Task: estimate the r2SCAN on an unrelaxed geometry taken from a crystal result for gaseous Ru(hfac)3 (from the crystal with space group P21/c, 4 formula units per primitive cell, hypothetical packing copied from the Cr analogue).
Answer: relative energy of the S = 3/2 state with respect to the S = 1/2 state 176 kJ mol⁻¹